Computed values

ordered Al2CTe0.125S0.875 (I-4, no. 82), wavelength: 500 by HSE06 with independent particles -> electronic permittivity by independent particles on HSE06's bands 5.90